Formula & System & Theory & Remark & Result \\
\hline
single gas-phase pair of neutral Cl and Pb atoms & most stable electronic state found & scalar-relativistic r²SCAN & - & highest occupied orbital energy (0.3 Å apart) -2.78 eV; highest occupied orbital energy (0.35 Å apart) -2.74 eV; highest occupied orbital energy (0.4 Å apart) -3.32 eV; highest occupied orbital energy (0.45 Å apart) -2.40 eV; highest occupied orbital energy (0.5 Å apart) -2.25 eV; highest occupied orbital energy (0.6 Å apart) -3.51 eV \\
perovskite SrTiO3 with 1 In for Ti and 1 interstitial H in 8 formula units & lowest arrangement found, stress-free, space group P1, pseudocubic axes a ≤ b ≤ c & DFT (PBEsol) & not checked against measurements & lattice constant a 3.874 Å; lattice constant b 3.907 Å; lattice constant c 4.020 Å; volume per formula unit 60.83 Å³; mean bond angle at the anions that join octahedra 166.6 degrees; largest deviation of a cell angle from 90° 0.2 degrees \\
gas-phase ion-pair dissociation e⁻ + WCl$_2$Br$_3$ → WCl$_2$Br$_2$⁺ + Br⁻ + e⁻ & - & ωB97M-V//ωB97X-D3(BJ) & not checked against measurements & thermochemical threshold energy at 0 K 6.74 eV \\
Si$_{0.5}$Ge$_{0.5}$(100)-p(2×2) (clean, asymmetric-dimer model) & O atom (in ClMoO2; bonded to Mo) of reacted MoO2Cl2 (split into ClMoO2 (on Ge and Si) and Cl (on Si)), areal coverage of 0.82 per square nanometer & HSE06 ΔSCF on r²SCAN+rVV10 geometries & its lab check passed, but had no case like this; one random arrangement of the alloy; other products may be lower; less sure, as electrons probably drifted into a level that the hole pulls down & core-level O 1s binding energy (from the vacuum level of the adsorbate-free surface, calibrated to one measured line) 535.79 eV \\